{"formula": "BaAl2Se4", "sg": "Cccm", "xc": "r2SCAN+rVV10", "magnetization M [μB per atom]": 0.00}